DFT results

| Formula | System | Method | Remark | Electrostatic potential step (vacuum above minus below) [mV] |
|---|---|---|---|---|
| bilayer of α-In2Se3 (fourfold side down) midway between AbBcA BaAcB and AbBcA CbBaC stacking | stacking sequence read from the bottom up, capital letters denote anions | optB86b-vdW | not checked against measurements; rough, as the gap is nearly or fully closed; a layer's own planes slip at some shifts, so it may keep its form only by symmetry | -1915.3 |